DFT results

| Formula | Case | Method | Remark | Result |
|---|---|---|---|---|
| O-vacancy defect near the interface of an amorphous HfO₂ film on amorphous SiO₂ | 1.2 Å from interface 1 on the amorphous HfO₂ side | TASK | one site in one model; a metastable level in HSE06; a nearby site is lower; a lower state of another sort isn't counted; a lower structure may be missing; the same calculation in HSE06 missed its lab check | transition level above valence band of amorphous HfO2 (+2/+1) 3.62 eV |
| an O vacancy near the interface of amorphous HfO2 on amorphous Al2O3 | 5.1 Å into the amorphous Al2O3 from interface 2, at a site bonded to 3 Al | HSE06 | one site in one model; not converged with the cell's size; a lower structure may be missing; this method missed its lab check | transition level above valence band of amorphous HfO2 (+2/0) 3.46 eV; transition level below conduction band of amorphous HfO2 (+2/0) 2.10 eV; transition level above valence band of amorphous Al2O3 (+2/0) 3.41 eV; transition level below conduction band of amorphous Al2O3 (+2/0) 2.03 eV |